Calculated properties

formula  space group  system  method  valence band maximum below the vacuum level [eV]
SrH2 (strontium hydride)  No. 225  (111)-oriented surface, 10.2 Å slab  PBE+D4  4.12